Computed values

GGA-PBEsol run on diffusion of Zn along the coincidence interface between Cu(111) and N-terminated TiN(111), 4:3 heterointerface supercell, azimuthal angle 30°, misfit strain of -2.4% and -2.4% accommodated in TiN (remark: the same calculation in r2SCAN missed its lab check; an idealized interface) finished: segregation energy from its most stable site in bulk Cu (negative if bound) = -0.01 eV
r2SCAN meta-GGA run on Al diffusion along the Σ7 (111) twist grain boundary in fcc Cu (remark: this method missed its lab check) finished: segregation energy from its most stable site in bulk Cu (negative if bound) = -0.07 eV